DFT results

## PtInGe (space group F-43m, #216), (100) slab
r²SCAN+rVV10 results
E_surf: 1.26 J/m2

## GeAs2Te4 (space group R-3m, #166)
Meep, on r²SCAN with the gap of HSE06 results
wire-grid extinction ratio (ER) at λ = 193 nm: 12.9 dB
pass-axis transmittance of the wire grid at 193 nm: 24 %